Task: estimate the ωB97M-V//r²SCAN+rVV10 result for the reaction Sc* + H(Me2amd)(g) → Sc(Me2amd)* + H* (on O) (Me2amd = N,N'-dimethylacetamidinate) at a top Sc atom (originally bonded to 5 O) on clean bixbyite Sc₂O₃(111) (1.67 nm² cell) (remark: not checked against measurements; a state may be metastable).
Answer: reaction energy of the ligand's uptake -1.89 eV

Task: estimate the HSE06 on r²SCAN geometries result for an O atom (bonded to 1 Ga and 3 Zn at 1.85 to 2.11 Å) in amorphous Ga-Zn-O with Ga:Zn = 1:1 (defect-free, quenched sample 5) (remark: such values missed their lab check; a learned potential made the glass).
Answer: ¹⁷O quadrupole coupling constant (C_Q) 2.71 MHz